Computed values

When gaseous CF2ClCF2Cl (name: 1,2-dichlorotetrafluoroethane) is calculated with G0W0@ωB97X-D3(BJ)//ωB97X-D3(BJ), the vertical ionization energy from occupied level 13 (counted from the HOMO, degenerate levels as one) is 19.7 eV and the vertical ionization energy from occupied level 14 (counted from the HOMO, degenerate levels as one) is 20.0 eV.